First-principles data

With HSE, we obtain for cubic NbAgCu₄ (space group F4̄3m) a V/N of 13.6 Å3/atom.